- orthorhombic LaPdGaAl$_{2}$ (Imm2, No. 44), (100) surface, 8.6-Å-thick slab: HSE06 (remark: doubtful: it includes the strain energy of another functional's geometry) surface energy 1.28 J/m2
- monoclinic Ta$_{4}$W$_{3}$ (Cm, No. 8), (010) surface, 6.4-Å-thick slab: EAM (force field) surface energy 2.59 J/m2